Computed values

[r²SCAN] hexagonal Y2Si3O9 (P63/mcm): density = 3.62 g/cm³, energy above competing phases = 45 meV/atom, cohesive energy = 6.77 eV/atom
[r²SCAN] monoclinic Nd2Ta2O7Cl2 (C2/m): volume = 14.7 Å³ per atom
[r²SCAN] spinel MgIn2S4, neutral indium monovacancy: change of the net moment by a vacancy = 1 μB
[HSEsol] Cu7HgIn8Te16 (I-4): density = 6.17 g/cm³, energy above competing phases = 34 meV/atom
[r²SCAN] orthorhombic Ti5As3(011) slab (Pnma): work function = 4.04 eV
[HSE06, as a correction to r2SCAN+rVV10] MgIn2GeN4 (I-42m), (110) surface: ionisation energy by HSE06 = 6.07 eV, electron affinity by HSE06 = 4.20 eV
[r2SCANh] trigonal Ti2SnO6 (P-31m): volume = 10.7 Å³ per atom
[r²SCAN] cubic Zr4Os2C (Fd-3m): net moment = 0.00 μB per atom
[r²SCAN] triclinic Hf7N8 (P-1): elongation of the equilibrium shape = 1.01, flatness of the equilibrium shape = 1.05, share of the equilibrium shape on its main form of face = 31 %, mean surface energy of the equilibrium shape = 1.626 J/m², formation energy of a 5 nm particle = -1.728 eV per atom, sphericity of the equilibrium shape = 0.83
[r2SCAN0] triclinic Sr8CeZr7O24 (P-1): net moment = 0.00 μB per atom
[r²SCAN] cubic ordered Ba0.5Sr0.5NbO3 (Fm-3m): net moment = 0.00 μB per atom
[HSE] monoclinic Cs8Hg7RhH8F48 (Cm): calculated band gap = 0.00 eV
[r²SCAN] triclinic Li2W2O7 (P-1): net moment = 0.00 μB per atom
[r2SCAN+rVV10] hexagonal Hf5NiSb3(10-10) slab (P63/mcm), non-spin-polarized: work function = 4.23 eV
[HSE] monoclinic GaAlTe3 (Cc): calculated band gap = 1.70 eV
[derived from a search for surface states (r2SCAN)] scheelite SrWO4 (I41/a): share of the crystal's semilocal gap that the face keeps = 99 %